## LiCdBO3 (lithium cadmium borate) [P-1]
HSE06+BSE results
index of refraction at 589 nm (excitons included): 1.887

## GeO2 (germanium dioxide) [Pna2_1]
PET-OMAD-S (machine-learned potential) results
bulk modulus K: 20 GPa
measured: GeO2 (rutile type, P42/mnm): bulk modulus 250 GPa

## Na7LiTe4 [P-43m]
DFT-PBEsol results
mean atomic volume: 30.7 Å3/atom

## VMn2 [I4/mmm]
MACE-MPA-0 (machine-learned potential) results
single-crystal elastic constant C44: 85.86 GPa
ν (Hill average): 0.294
longitudinal sound velocity v_l (polycrystalline): 6.372 km s⁻¹
speed of sound (shear waves, polycrystal): 3.439 km s⁻¹
Debye characteristic temperature from elastic data: 500.6 K

## LaLu3O6 [Pmn2_1], +2% (100) biaxial strain
DFT-PBEsol results
low-frequency dielectric constant: 28.5

## FeRh2Sn [I4/mmm]
PBEsol+SOC results
remark: not the ground state
calculated E_gap: 0.00 eV

## RbScO2 [P63/mmc], at 1.5 GPa
DFT-r2SCAN results
calculated minimum vertical band gap: 4.455 eV

## Ga2AlB3N2P4 [Cm], +0.75% (001) biaxial strain
DFT-PBEsol results
lowest optical phonon frequency at Γ (imaginary shown as negative): 79.84 cm-1